First-principles data

At the PBE+D3(BJ) level, FeS (P4/nmm) (-0.8% (001) biaxial strain) shows a lowest zone-center optical phonon frequency (negative if imaginary) of 255.4 cm^-1. According to DFT-r2SCAN, double perovskite CuSr2TeO6 (ε_biax = +2.4% in the (001) plane, all other strains zero) has a mean distance to the closest neighbouring atom of 2.097 Å, a shortest center-to-vertex distance in the O coordination polyhedron of 1.918 Å and a maximum distance from O to its first-shell neighbors of 2.033 Å. According to DFT-PBEsol, layered perovskite RuSr2O4 (-0.75% (001) biaxial strain) has a density of states N(E) averaged over approximately E_F ± 0.2 eV of 0.453 states/eV per atom, a strain energy of 1.868 meV/atom and a mean in-plane stress (negative in compression) of -2.888 GPa. According to DFT-PBE, PtK2C2 (P-3m1) (+5.4% shear deformation between [11-20] and [1-100]) has a lowest zone-center optical phonon frequency (negative if imaginary) of 51.64 cm^-1. According to DFT-PBE, VK7Sb4 (Pmn21) has a formation energy from the elements of -0.35 eV/atom. At the DFT-PBEsol level, TaCu3Se2S2 (Cmm2) (-1% (001) biaxial strain) shows a maximum distance from Se to its first-shell neighbors of 2.454 Å and an out-of-plane strain ε_⊥ for the (001) orientation of 0.402 %. At the DFT-PBE level, GeSi2N4 (P21/m) (remark: doubtful: it includes the strain energy of another functional's geometry) shows a formation energy from the elements of -0.77 eV/atom. At the DFT-PBEsol level, Ti3NbSi2Ge2 (Pmmm) (+0.75% shear deformation between [001] and [010]) shows a mean distance to the closest neighbouring atom of 2.596 Å, a shortest center-to-vertex distance in the Ti coordination polyhedron of 2.572 Å and a maximum distance from Ti to its first-shell neighbors of 2.968 Å. According to MACE-MPA-0 (machine-learned potential), BiRbTe2 (P63/mmc) has an average volume per atom of 40.0 A^3/atom. At the rev-vdW-DF2 level, WSeTe (P-6m2) shows an average volume per atom of 22.9 A^3/atom. According to DFT-PBEsol, TaSiC2 (P63mc) (remark: doubtful: it includes the strain energy of another functional's geometry) has a formation energy from the elements of 0.12 eV/atom. At the DFT (LDA) level, h-BN (P63/mmc) (-1% uniaxial strain along [1-100]) shows a strain energy of 2.499 meV/atom and an axial stress under uniaxial loading (tensile positive) of -8.787 GPa. According to DFT-r2SCAN, Ni3Sb2PBr (C2) (+2.25% [100] uniaxial strain) has a density of states N(E) averaged over approximately E_F ± 0.4 eV of 0.479 states/eV per atom. According to DFT-r2SCAN, Ti2CN (P4/mmm) (+1.6% [100] uniaxial strain) has a density of states N(E) averaged over approximately E_F ± 0.2 eV of 0.307 states/eV per atom, a mean magnitude of the group velocity on the Fermi surface of 6.234 10⁵ m/s, a strain energy of 3.780 meV/atom and an axial stress under uniaxial loading (tensile positive) of 7.872 GPa. At the DFT-PBEsol level, Ti3ZrN4 (Pm-3m) shows a density of states N(E) averaged over approximately E_F ± 0.2 eV of 0.425 states/eV per atom, a Voigt–Reuss–Hill shear modulus of 185.4 GPa, a modulus of elasticity (Hill average) of 457.4 GPa, an elastic stiffness coefficient c12 of 114.8 GPa, an elastic stiffness coefficient c44 of 148.6 GPa and a transverse sound velocity v_t of the polycrystalline aggregate of 5.551 km s⁻¹. According to PBE+D3(BJ), CuLi2Br3 (P-3m1) has a Voigt–Reuss–Hill shear modulus of 18.93 GPa, a modulus of elasticity (Hill average) of 48.79 GPa, an elastic stiffness coefficient c11 of 64.34 GPa, an elastic stiffness coefficient c12 of 24.30 GPa and an elastic stiffness coefficient c13 of 26.76 GPa. At the DFT-r2SCAN level, Sn2SrPbO6 (P4/mmm) shows an average volume per atom of 13.5 A^3/atom. At the DFT-PBEsol level, AgIn2Sr (P4/mmm) (-1.5% [100] uniaxial strain) shows a density of states N(E) averaged over approximately E_F ± 0.2 eV of 0.350 states/eV per atom, a mean magnitude of the group velocity on the Fermi surface of 7.131 10⁵ m/s and an axial stress under uniaxial loading (tensile positive) of -0.851 GPa. At the revTPSS level, NbTiHf2N4 (Cmmm) (+1% (001) biaxial strain) shows a density of states N(E) averaged over approximately E_F ± 0.2 eV of 0.399 states/eV per atom. According to DFT-PBEsol, SnPbBi2O6 (P4/mmm) has an average volume per atom of 14.7 A^3/atom. According to DFT-PBE, HgTi2C2 (P4mm) (+1.5% [110] uniaxial strain) has an average volume per atom of 17.4 A^3/atom. At the HSEsol level, NdNaO2 (I41/amd) (keeping the NaGdO2 lattice) shows a calculated VBM–CBM gap of 3.81 eV. According to DFT (LDA), La2ScAlO6 (P4/mmm) has a formation energy from the elements of -3.71 eV/atom. At the DFT-PBEsol level, Hf2NiCu (Amm2) shows a maximum distance from Hf to its first-shell neighbors of 2.735 Å.